DFT results

[r2SCAN+rVV10] clean TiN(100), reaction MoO2Cl2 → MoO2Cl* + Cl* at a full inhibitor layer of methanethiol (bound by MeSH → CH3S* + ½ H2; 6.2 per nm²), lateral cell area: 1.78 nm² (remark: other bonds change too): net Bader charge of the reacting Ti atom at the TS = 1.91 e, net Bader charge of the reacting Mo atom at the TS = 2.30 e, net Bader charge of the reacting Cl atom at the TS = -0.68 e